When a defect pair of O in an interstitial position and a Ta monovacancy (O_{i}–V_{Ta}) in Al3Ta (space group I4/mmm) (D022 structure) is calculated with DFT-r2SCAN (remark: not checked against measurements), the formation energy relative to that of O's most stable site (extreme Al-rich limit, where a native defect costs no energy) is 0.00 eV, the formation energy relative to that of O's most stable site (extreme Ta-rich limit, where a native defect costs no energy) is 0.43 eV and the formation energy relative to that of O's most stable site (chemical potentials midway between their two extremes) is 0.00 eV.

We ran DFT-PBEsol on a defect pair of O in an interstitial position and an Al monovacancy (O_{i}–V_{Al}) in Ni2Al3 (space group P-3m1) (vacancy on the 2d Al site) (remark: not checked against measurements; a lower pair with a displaced host atom isn't counted; only metastable, as the same atoms are lower as a pair) and found that its formation energy relative to that of O's most stable site (extreme Ni-rich limit, where a native defect costs no energy) is 2.34 eV, its formation energy relative to that of O's most stable site (extreme Al-rich limit, where a native defect costs no energy) is 3.60 eV and its formation energy relative to that of O's most stable site (chemical potentials midway between their two extremes) is 2.83 eV.